{"formula": "In₆Al₃GaP₄As₆", "sg": "No. 6", "xc": "HSE06 hybrid DFT", "In₃Ga₂P₂As₃–In₃Al₂P₂As₃ mixing energy (R3m endmembers as reference) [meV atom⁻¹]": -1.807}